Computed values

We ran PBEsol on Zr2TaCo3 (space group Cm) and found that its E_f is -0.16 eV atom⁻¹.

We ran PBE on trigonal Cd2Zn2S3Se (space group P3m1, no. 156) and found that its atomic volume is 23.9 Å³ per atom.

We ran r2SCAN on orthorhombic Si8CGe7 (space group Amm2, no. 38) (+1% uniaxial deformation along [100]) and found that its electronic density of states near the Fermi level (within about 0.4 eV) is 0.051 states/eV per atom, its E_strained − E_unstrained is 0.946 meV per atom and its uniaxial stress σ (positive in tension) is 1.571 GPa.

When tetragonal scandium gallium aluminum nitride (Sc3GaAlN5) (space group I4mm, no. 107) is calculated with r2SCAN, the hole effective mass (harmonic mean over directions) is 0.343 m₀.

When orthorhombic ordered Sn0.5Si0.5O2 (space group Cmmm, no. 65) is calculated with revPBE, the calculated energy band gap is 1.85 eV.

When cubic intermetallic NiCd4 (space group Im-3m, no. 229) is calculated with r2SCAN (remark: doubtful), the electronic density of states near the Fermi level (within about 0.2 eV) is 0.320 states/eV per atom.

When rhombohedral Si5Sn (space group R32, no. 155) is calculated with PBEsol, the atomic volume is 17.3 Å³ per atom.

We ran PBEsol on tetragonal Ba2MgCl4I2 (space group I4/mmm, no. 139) and found that its density ρ is 3.554 g/cc, its average nearest-neighbor distance is 2.669 angstrom, its a-axis length is 7.935 angstrom, its unit-cell edge length c is 10.31 angstrom and its avg. NN distance at the Mg site (4 neighbors) is 2.401 angstrom.

When tetragonal ordered InSb0.5P0.5 (space group P-4m2, no. 115) is calculated with revPBE, the lowest optical phonon frequency at Γ (imaginary shown as negative) is 49.90 cm^-1.

When tetragonal strontium scandium lead oxide (SrSc2PbO6) (space group P4/mmm, no. 123) (pressure: 6 GPa) is calculated with PBEsol, the calculated energy band gap is 0.00 eV.

When CuCr4AlTe8 (space group F-43m) (+1.2% uniaxial strain along [110]) is calculated with PBE, the magnetic moment per atom is 0.85 μB/atom.

We ran PBEsol on hexagonal intermetallic LaGa2 (space group P6/mmm, no. 191) (lattice fixed to that of LaCu2) and found that its average nearest-neighbor distance is 2.674 angstrom and its avg. NN distance at the Ga site (3 neighbors) is 2.465 angstrom.